First-principles data

I41/amd YSi2(101) on I41/a HfGeO4(103) by r²SCAN+rVV10 with HSE06 band edges (remark: this method failed a lab check: a barrier's change between two metals on one substrate) => n-type SBH 2.10 eV, p-type SBH 4.15 eV
monoclinic Sr$_{2}$B$_{2}$O$_{5}$(001)/tetragonal CdZnTe$_{2}$(100) [zincblende (110)] by r²SCAN+rVV10 => work of separation W$_{sep}$ 0.42 J/m², minimum distance across the interface d$_{min}$ 2.29 Å, interfacial dipole -1.22 eV
rhombohedral Pd$_{20}$Te$_{7}$(01$\bar{1}$2)/orthorhombic MgB$_{7}$(010) by r²SCAN+rVV10 (remark: this method failed a lab check: work of separation) => work of separation W$_{sep}$ 2.77 J/m²
Al$_{3}$Sc(111)/fluorite-structured CaF$_{2}$(110) by r²SCAN+rVV10 => interfacial distance 2.36 Å
hexagonal HfB$_{2}$(0001)/cubic Pt(111) by r²SCAN+rVV10 => work of separation W$_{sep}$ 6.40 J/m², minimum distance across the interface d$_{min}$ 2.56 Å, contact potential difference (CPD) -1.05 eV
cubic Nb(110)/tetragonal Cu$_{2}$ZnSiTe$_{4}$(001) by r²SCAN+rVV10 (remark: this method failed a lab check: work of separation) => work of separation W$_{sep}$ 2.21 J/m²
rhombohedral PtCoO$_{2}$(0001)/rhombohedral InGaZnO$_{4}$(11$\bar{2}$0) by r²SCAN+rVV10 => minimum distance across the interface d$_{min}$ 2.03 Å, interfacial dipole 0.57 eV
2D heterostructure MoS$_{2}$/PdSe$_{2}$ by r²SCAN+rVV10 with HSE06 band edges => conduction band offset of MoS$_{2}$ with respect to PdSe$_{2}$ -0.409 eV